DFT results

| Formula | Space group | System | Functional | Result |
|---|---|---|---|---|
| rhombohedral SiSn | R-3m, rhombohedral | ε_biax = +1% in the (11-20) plane | GFN1-xTB (tight binding) | strain energy 1.782 meV/atom; mean biaxial stress (tension positive) 1.012 GPa |
| SnPt2SSe5 | - | sheet, -0.5% uniaxial strain in its plane, at right angles to a shortest lattice vector | DFT-PBE | strain energy 0.240 meV/atom; uniaxial stress as force per unit width (positive for tension) -0.326 N/m |
| InTeI | - | two-dimensional crystal, +3% uniaxial strain along the shortest lattice vector | DFT-PBE | strain energy 3.201 meV/atom; uniaxial stress as force per unit width (positive for tension) 0.602 N/m |
| MgZnO2 | R3m | +2.4% biaxial strain in the (0001) plane, other dimensions held | DFT-r2SCAN | strain energy 13.30 meV/atom; mean biaxial stress (tension positive) 7.161 GPa |